| Crystal | Symmetry | Theory | Result |
|---|---|---|---|
| nickel diarsenide (NiAs2) | C2/c | derived from perturbation theory for the dielectric response (r²SCAN) | largest principal refractive index 5.19; mean Born charge of Ni -2.29 e |
| ScTaS4 (scandium tantalum sulfide) | P2/c | derived from perturbation theory for the dielectric response (r²SCAN) | largest principal refractive index 3.29; largest principal Born charge of Sc 5.08 e |
| AgZn2InTe4 (silver zinc indium telluride) | I-42m | derived from perturbation theory for the dielectric response (r²SCAN) | largest principal refractive index 2.96; mean Born charge of In 2.74 e |
| Hf3Cl10 (hafnium chloride) | P-1 | derived from perturbation theory for the dielectric response (r²SCAN) | largest principal refractive index 2.54; largest principal Born charge of Hf 7.59 e |
| zirconium nitride iodide (ZrNI) | P21/c | derived from perturbation theory for the dielectric response (r²SCAN) | largest principal refractive index 2.65; largest principal Born charge of Zr 6.63 e |
| Pb3Bi2Se6 (lead bismuth selenide) | R-3m | derived from perturbation theory for the dielectric response (r²SCAN) | largest principal refractive index 4.28; mean Born charge of Pb 4.49 e |
| PdP4S5 | Cm | derived from perturbation theory for the dielectric response (r²SCAN) | largest principal refractive index 2.79; mean Born charge of Pd -2.10 e |
| Cs2Pd3S4 | Fmmm | derived from perturbation theory for the dielectric response (r²SCAN) | largest principal refractive index 2.63; mean Born charge of Pd 0.51 e |
| PdSiSe | Pca21 | derived from perturbation theory for the dielectric response (r²SCAN) | largest principal refractive index 4.71; mean Born charge of Pd -2.01 e |
| TaOI2 | C2/m | derived from perturbation theory for the dielectric response (r²SCAN) | largest principal refractive index 2.84; largest principal Born charge of Ta 8.99 e |
| niobium tetrachloride (NbCl4) | C2/m | derived from perturbation theory for the dielectric response (r²SCAN) | largest principal refractive index 2.35; largest principal Born charge of Nb 4.47 e |
| PdSiS | Pca21 | derived from perturbation theory for the dielectric response (r²SCAN) | largest principal refractive index 4.23; mean Born charge of Pd -1.60 e |